formula	space group	theory	mean atomic volume [Å³/atom]
monoclinic GeHf2O8Sn	#6	PBEsol	11.2
Cd2SSe	P3m1	PBE	27.9
rhombohedral MoW4	#166	PBEsol	15.6
ZnHf2N3I	P4/mmm	PBEsol	14.7